## BKLi₂O₃ (Pnma), (210)-oriented surface
r2SCAN+rVV10 results
surface energy: 0.6 J m-2

## Ba₂Sb (barium antimonide) (I4/mmm), (110)-oriented surface
r2SCAN+rVV10 results
surface energy: 0.4 J m-2

## S₄SiZn₂ (I4̄)
r2SCANh results
remark: without LO-TO splitting
ω_max(Γ): 534 cm⁻¹

## Ti₂Mo₂C₃ (titanium molybdenum carbide) (C2/m)
anisotropic Eliashberg theory in r2SCAN results
T_c (anisotropic Eliashberg, r2SCAN, any SOC correction included): 0.2 K